{"formula": "CdHg3Se2Te2", "sg": "R3m", "case": "at 2 GPa", "xc": "r2SCAN meta-GGA", "mean atomic volume [A^3/atom]": 31.0}
{"formula": "Zr3GeO8", "sg": "I-42m, tetragonal", "case": "uniaxial [001] strain of +1.6%, laterally clamped", "xc": "PET-OMAD-S (machine-learned potential)", "E(ε) − E(0) [meV per atom]": 2.677, "uniaxial stress (tension positive) [GPa]": 4.808}
{"formula": "Cr4Mo3", "sg": "C2/m, monoclinic", "case": "under biaxial strain of +1.5% in the (001) plane", "xc": "DFT (PBEsol)", "optical reflectivity at a wavelength of 589 nm [%]": 63.07, "RI at 589 nm": 3.715, "Im(ñ) at 589 nm": 4.244, "RI at 193 nm": 0.812, "Im(ñ) at 193 nm": 2.627}
{"formula": "Hf4TiAl3", "sg": "Fmmm, orthorhombic", "case": "under biaxial strain of +3% in the (001) plane", "xc": "DFT (PBEsol)", "D(E) averaged from about 0.2 eV below to about 0.2 eV above EF [states/eV per atom]": 0.977, "E(ε) − E(0) [meV per atom]": 16.10, "mean in-plane stress (negative in compression) [GPa]": 5.081}